DFT results

We ran r2SCAN meta-GGA on an O atom (bonded to 2 Ga and 1 Zn; to 2 Ga and 2 Zn without the defect; 3.68 Å from the defect) at an O vacancy holding one H (charge +1; as H on metal; the missing O was bonded to 1 In and 2 Zn; nearest metals Zn at 1.8 Å, In at 2.0 Å, Zn at 2.8 Å, Zn at 2.9 Å and Zn at 3.0 Å) in non-crystalline In–Ga–Zn oxide with [In]:[Ga]:[Zn] = 1:1:2 (remark: such values missed their lab check; a learned potential made the glass) and found that its ¹⁷O quadrupole coupling constant (C_Q) is 6.26 MHz and its asymmetry parameter of the nuclear quadrupole interaction is 0.28.
We ran r2SCAN meta-GGA on an O atom (bonded to 2 In and 1 Ga at 1.87 to 2.01 Å) in amorphous InGaZnO4 of low density (5.53 g/cm³) (defect-free, quenched sample 5) (remark: such values missed their lab check; a learned potential made the glass) and found that its ¹⁷O quadrupole coupling constant (C_Q) is 5.26 MHz and its asymmetry parameter of the nuclear quadrupole interaction is 0.38.
When an O atom (bonded to 2 In, 1 Ga and 1 Zn; 3.96 Å from the defect) at interstitial H (charge -1; as a hydroxyl; nearest metals Zn at 2.4 Å, Zn at 2.5 Å, In at 2.6 Å, In at 2.8 Å and In at 3.0 Å) in non-crystalline In–Ga–Zn oxide with [In]:[Ga]:[Zn] = 2:1:1 is calculated with HSE06 on r²SCAN geometries (remark: such values missed their lab check; a learned potential made the glass; metals trap two of the electrons, and in HSE06 such forms are almost never as stable as charge +1), the ¹⁷O quadrupole coupling constant (C_Q) is 1.64 MHz.
We ran LAK on r²SCAN geometries on an O atom (bonded to 2 In and 1 Ga; 3.83 Å from the defect) at an O vacancy (charge +2; the missing O was bonded to 4 In; nearest metals In at 2.2 Å, In at 2.2 Å, In at 2.7 Å, In at 3.4 Å and In at 3.7 Å) in amorphous In-Ga-Zn oxide (In:Ga:Zn = 4:1:1) (remark: such values missed their lab check; a learned potential made the glass; includes a lasting rearrangement of the glass) and found that its ¹⁷O quadrupole coupling constant (C_Q) is 6.03 MHz.
We ran LAK on r²SCAN geometries on an O atom (of a hydroxyl; neighbours Ga at 2.02 Å (which has 5 O), Zn at 2.07 Å (4 O), In at 2.48 Å (6 O); H at 0.979 Å; 0.98 Å from the defect) at interstitial H (charge +1; as a hydroxyl; nearest metals Ga at 2.5 Å, Zn at 2.6 Å, In at 2.8 Å, In at 2.8 Å and In at 3.0 Å) in non-crystalline In–Ga–Zn oxide with [In]:[Ga]:[Zn] = 2:2:1 (remark: such values missed their lab check; a learned potential made the glass) and found that its ¹⁷O quadrupole coupling constant (C_Q) is -6.04 MHz and its asymmetry parameter of the nuclear quadrupole interaction is 0.71.
We ran LAK on r²SCAN geometries on an O atom (bonded to 4 Zn; 3.34 Å from the defect) at an O vacancy (charge 0; the missing O was bonded to 1 Ga and 3 Zn; nearest metals Ga at 1.6 Å, Zn at 1.6 Å, Zn at 1.9 Å, Zn at 2.5 Å and Zn at 3.3 Å) in non-crystalline In–Ga–Zn oxide with [In]:[Ga]:[Zn] = 1:3:6 (remark: such values missed their lab check; a learned potential made the glass) and found that its ¹⁷O quadrupole coupling constant (C_Q) is -1.04 MHz.
When an O atom (bonded to 1 Ga and 2 Zn; 2.99 Å from the defect) at an O vacancy holding one H (charge +1; as H on metal; the missing O was bonded to 2 Ga and 1 Zn; nearest metals Ga at 1.9 Å, Zn at 1.9 Å, Ga at 2.4 Å, Ga at 3.7 Å and Zn at 3.9 Å) in non-crystalline In–Ga–Zn oxide with [In]:[Ga]:[Zn] = 1:3:2 is calculated with LAK on r²SCAN geometries (remark: such values missed their lab check; a learned potential made the glass; the sign means little, as η is near 1), the ¹⁷O quadrupole coupling constant (C_Q) is 3.79 MHz.
When an O atom (bonded to 2 Ga and 2 Zn; 3.18 Å from the defect) at interstitial H (charge -1; as H on metal; nearest metals Ga at 1.7 Å, Ga at 2.0 Å, Ga at 2.5 Å, Zn at 2.9 Å and Ga at 3.1 Å) in amorphous Ga-Zn oxide (Ga:Zn = 5:1) is calculated with r2SCAN meta-GGA (remark: such values missed their lab check; a learned potential made the glass; usually not the lowest form at this charge), the ¹⁷O quadrupole coupling constant (C_Q) is -4.50 MHz and the asymmetry parameter of the nuclear quadrupole interaction is 0.24.
When an O atom (bonded to 3 In; 2.93 Å from the defect) at an O vacancy holding one H (charge +1; as H on metal; the missing O was bonded to 3 In; nearest metals In at 2.2 Å, In at 2.2 Å, In at 2.3 Å, In at 3.8 Å and In at 3.8 Å) in amorphous In2O3 is calculated with LAK on r²SCAN geometries (remark: such values missed their lab check; a learned potential made the glass), the ¹⁷O quadrupole coupling constant (C_Q) is 4.69 MHz.
We ran LAK on r²SCAN geometries on an O atom (bonded to 2 In and 2 Zn; 2.77 Å from the defect) at an O vacancy (charge 0; the missing O was bonded to 2 In and 1 Ga; nearest metals Ga at 1.4 Å, In at 1.8 Å, In at 2.3 Å, Zn at 2.7 Å and Zn at 3.4 Å) in amorphous In-Ga-Zn oxide (In:Ga:Zn = 4:2:3) (remark: such values missed their lab check; a learned potential made the glass) and found that its ¹⁷O quadrupole coupling constant (C_Q) is 2.03 MHz.
When an O atom (neighbours Ga at 1.85 Å (which has 4 O), Zn at 2.03 Å (4 O), In at 2.13 Å (5 O); 3.26 Å from the defect) at an O vacancy (charge +2; the missing O was bonded to 3 In; nearest metals In at 2.3 Å, In at 2.5 Å, In at 3.0 Å, In at 3.2 Å and In at 3.3 Å) in non-crystalline In–Ga–Zn oxide with [In]:[Ga]:[Zn] = 5:1:6 is calculated with LAK on r²SCAN geometries (remark: such values missed their lab check; a learned potential made the glass; includes a lasting rearrangement of the glass), the ¹⁷O quadrupole coupling constant (C_Q) is 5.00 MHz and the asymmetry parameter of the nuclear quadrupole interaction is 0.17.
We ran r2SCAN meta-GGA on an O atom (of a hydroxyl; neighbours In at 2.07 Å (which has 6 O), In at 2.26 Å (6 O); H at 0.984 Å; 0.98 Å from the defect) at interstitial H (charge +1; as a hydroxyl; nearest metals Ga at 2.4 Å, In at 2.6 Å, In at 2.9 Å, In at 3.1 Å and In at 3.3 Å) in non-crystalline In–Ga–Zn oxide with [In]:[Ga]:[Zn] = 10:1:1 (remark: such values missed their lab check; a learned potential made the glass; includes a lasting rearrangement of the glass) and found that its ¹⁷O quadrupole coupling constant (C_Q) is -5.27 MHz and its asymmetry parameter of the nuclear quadrupole interaction is 0.70.